DFT results

The (0 0 1) facet of MgCdZn2Se4 (space group I-42m) was studied in r²SCAN+rVV10, where its specific surface energy equals 0.6 J/m^2. The (0001) facet of SiAs2Te4 (space group R-3m) was studied in r²SCAN+rVV10, where its specific surface energy equals 0.2 J/m^2.